Computed values

When diffusion of the Ru vacancy along the Σ5 (310)[001] symmetric tilt grain boundary in CsCl-type RuAl is calculated with PBEsol (remark: not checked against measurements), the defect segregation energy with respect to bulk RuAl (negative = bound) is -0.88 eV.